Te-substituted β-Ga2O3 (C2/m, Te on Ga sites, Te/(Te+Ga) = 4.17 at.%, 1.6×10²¹ cm⁻³), uncharged dopants in a regular array, each next to 6 oxygen atoms, r2SCAN lattice as before doping, mirror-only site symmetry, SOC ignored | r2SCAN meta-GGA (remark: not checked against measurements; another form is close in energy, and other methods may prefer it) | mean energy of the lowest minority-spin Te p level in the conduction band (above the valence band edge) 4.52 eV | bottom of the lowest minority-spin Te p level in the conduction band (above the valence band edge) 4.22 eV | top of the lowest minority-spin Te p level in the conduction band (above the valence band edge) 4.72 eV | filling of the lowest minority-spin Te p level in the conduction band 0.0 % | share on Te of the lowest minority-spin Te p level in the conduction band 44 %